Computed values

A (11-20)-oriented surface of rhombohedral Na$_{2}$Li$_{2}$CaBi$_{2}$ (No. 166) (4.9 Å film) was studied in HSE12, where its theoretical E$_{g}$^dir equals 0.953 eV.
A (10-11)-oriented surface of rhombohedral Nb$_{7}$Mn$_{6}$ (No. 166) (12.6 Å film) was studied in DFT (PBEsol) (remark: doubtful: two programs disagree under PBEsol), where its net spin moment equals 0.51 μ_B/atom.
Cl$_{S}$ (site 1 of 3) in monoclinic PdNb$_{2}$S$_{6}$ (No. 12) (1 in 18) was studied in r2SCAN+D3(BJ), where its lattice parameter a equals 11.86 Å, its lattice parameter b equals 3.288 Å, its cell parameter along the c axis equals 9.908 Å, its mean distance between the dopant and its 3 nearest neighbours equals 2.546 Å and its relative change in volume per atom equals 0.636 %.
monoclinic MgZnGeO$_{4}$ (No. 8) was studied in WC, where its CBM effective mass equals 0.28 mₑ.
Within PET-OMat-S (machine-learned potential), LiZn3Sc8Ni4 (I4/mmm) is found to have a bulk modulus K of 76 GPa.
Within r2SCAN meta-GGA, a (10-10)-oriented surface of hexagonal Zr$_{2}$CoGa$_{3}$ (No. 194) (4.5 Å film) is found to have an electron work function of 3.72 eV.
Within r2SCAN meta-GGA, S$_{O}$ in tetragonal CsRb$_{2}$IrO$_{4}$ (No. 119) (1 in 16) is found to have a lattice parameter a of 6.716 Å, a cell parameter along the c axis of 7.815 Å, a mean dopant–nearest-neighbour distance of 2.281 Å and a relative change in volume per atom of 5.079 %.
Within r2SCAN+D3(BJ), a two-dimensional crystal of rhombohedral Ga$_{2}$SeS (No. 160) (2 layers) is found to have a cleavage energy of 0.27 J m-2.
H$_{i}^{0}$ in monoclinic MgCd$_{3}$Zn$_{2}$O$_{6}$ (No. 8) (24-atom cell, from the pure elements) was studied in HSE06 hybrid DFT (remark: doubtful: it includes the strain energy of another functional's geometry), where its E$_{form}$ equals 0.50 eV.
Se$_{In}$ in pyrochlore indium disilicate (1 in 8) was studied in r2SCAN meta-GGA (remark: doubtful: the cell isn't fully relaxed), where its substitution energy E$_{sub}$ equals 5.66 eV.
orthorhombic Au$_{4}$Bi$_{4}$O$_{4}$SeS$_{3}$ (No. 44) was studied in r2SCAN meta-GGA, where its V/N equals 18.8 Å^3/atom.
Within MACE-MPA-0 (machine-learned potential), monoclinic Cu$_{5}$NiAl$_{6}$ (No. 10) (remark: doubtful: it relaxed to a cell whose proportions differ from the given one's by over 8%) is found to have a V/N of 13.1 Å^3/atom.
Zn substituting for Au (next to 7 In and 1 Sb) in Au3In4Sb2 (P3m1) (1 in 12) was studied in DFT (PBEsol), where its DOS near E$_{F}$ (about ±0.4 eV) equals 0.358 states/eV per atom.
Within r2SCAN meta-GGA, Mo$_{Si}$ in trigonal tantalum disilicide (No. 151) (1 in 18) is found to have a substitution energy E$_{sub}$ of 2.26 eV.
Ba5Se4Te (Immm) was studied in HSE06 hybrid DFT, where its theoretical E$_{g}$^dir equals 2.668 eV.
Within HSE06 hybrid DFT, a (1 0 1)-oriented surface of tetragonal Mo$_{4}$Rh$_{5}$Zn (No. 123) (10.8 Å film) is found to have a DOS near E$_{F}$ (about ±0.2 eV) of 0.517 states/eV per atom.
A (1 1 0)-oriented surface of tetragonal CaYS$_{2}$ (No. 123) (11.0 Å film) was studied in r2SCAN+rVV10 (remark: doubtful), where its electron work function equals 1.98 eV.
V$_{Si}^{0}$ (next to 1 Ge and 3 Sn) in monoclinic Sn$_{3}$Ge$_{4}$Si$_{5}$ (No. 8) (24-atom cell) was studied in HSE06 hybrid DFT, where its DOS near E$_{F}$ (about ±0.4 eV) equals 0.153 states/eV per atom.
A (1 1 0)-oriented surface of tetragonal BaLa$_{3}$ (No. 123) (5.2 Å film) was studied in r2SCAN meta-GGA, where its average nearest-neighbor distance equals 3.611 Å, its film thickness t from the outermost nuclear positions equals 3.626 Å and its closest atom–atom distance equals 3.360 Å.
Within HSE06 hybrid DFT, a (1 0 0)-oriented surface of tetragonal BaNiSnGe$_{2}$ (No. 107) (6.9 Å film) is found to have a DOS near E$_{F}$ (about ±0.2 eV) of 0.435 states/eV per atom.
Within PET-OMAD-S (machine-learned potential), Vac$_{Ti}^{0}$ in cubic TiV$_{2}$Ru (No. 216) (32-atom cell, from the pure elements) is found to have an E$_{form}$ of 3.18 eV.
Within SOGGA, rhombohedral La$_{2}$CoNiO$_{6}$ (No. 148) (remark: doubtful: the moment doesn't fit the electron count, so bands are partly filled on this k-mesh) is found to have a highest spin moment of any atom of 1.080 μB.
Within DFT-LDA, Re$_{Au}$ in purple gold (AuAl$_{2}$) (1 in 16) (remark: doubtful) is found to have a DOS near E$_{F}$ (about ±0.4 eV) of 0.378 states/eV per atom.
A (1 0 0)-oriented surface of tetragonal TiAg$_{4}$ (No. 87) (12.8 Å film) was studied in r2SCAN meta-GGA, where its theoretical band-gap energy equals 0.00 eV.
Vac$_{Ti}^{0}$ (site 3 of 3) in monoclinic HfTi$_{3}$VN$_{5}$ (No. 8) (30-atom cell, from the pure elements) was studied in HSE06 hybrid DFT (remark: doubtful: it includes the strain energy of another functional's geometry), where its E$_{form}$ equals 0.91 eV.
Within r2SCAN meta-GGA, the (100) surface of SnHgS2 (P-1) (7.5 Å film) is found to have an average nearest-neighbor distance of 2.477 Å, a film thickness t from the outermost nuclear positions of 6.319 Å and a closest atom–atom distance of 2.380 Å.
Pd$_{Pt}$ in rhombohedral PtNi$_{3}$GeSi$_{3}$ (No. 146) (1 in 4) was studied in HSE06 hybrid DFT, where its substitution energy E$_{sub}$ equals 0.07 eV.
As$_{Te}$ (next to 3 Hf) in a sheet of Hf$_{2}$TiSe$_{2}$Te$_{4}$ (1 in 12) was studied in r2SCAN meta-GGA, where its electron work function equals 5.36 eV.
Within GAM, BaCuO2 (P4/mmm) is found to have a DOS near E$_{F}$ (about ±0.4 eV) of 0.378 states/eV per atom.
Y substituting for La in LaAl4 (Immm) (1 in 5) was studied in r2SCAN meta-GGA, where its DOS near E$_{F}$ (about ±0.4 eV) equals 0.463 states/eV per atom.
Within SevenNet-0 (machine-learned potential), Ga$_{La}^{0}$ in tetragonal La$_{4}$AgGa (No. 124) (24-atom cell, from the pure elements) (remark: doubtful: it relaxed to a cell whose proportions differ from the given one's by over 8%) is found to have an E$_{form}$ of -0.36 eV.
Within MACE-MPA-0 (machine-learned potential), Sb$_{B}$ in tetragonal CuBS$_{2}$ (No. 122) (1 in 8) is found to have a substitution energy E$_{sub}$ of 2.36 eV.